We ran DFT (r2SCAN) on Zn<sub>3</sub>Ag<sub>2</sub>Sc<sub>3</sub> (space group P-62m, No. 189) and found that its mean Bader atomic volume of scandium is 12.2 Å³, its mean Bader atomic volume of silver is 25.0 Å³ and its mean Bader atomic volume of zinc is 21.7 Å³.
We ran r²SCAN+rVV10 on GaBa<sub>2</sub>GeP (space group P2<sub>1</sub>/m, No. 11) and found that its abs(C<sub>Q</sub>) for Ge is 18.3 MHz, its highest ν<sub>NQR</sub>(Ge) is 2.84 MHz, its phosphorus electric field gradient (V<sub>zz</sub>) is -4.77 ×10²¹ V/m² and its EFG asymmetry (P) is 0.86.